Task: estimate the r2SCAN+rVV10 result for a 180° ferroelectric domain wall lying in the (31-40) plane of wurtzite CdSe (kinked IDB*, kink spacing 3½ cells, migrating by kink motion, +3% biaxial strain perpendicular to the polar axis).
Answer: mean bond distance around Cd atoms in the domain interior 2.673 Å, l_av(Cd), domain wall 2.679 Å and mean Cd bond length at the transition state for domain-wall motion 2.689 Å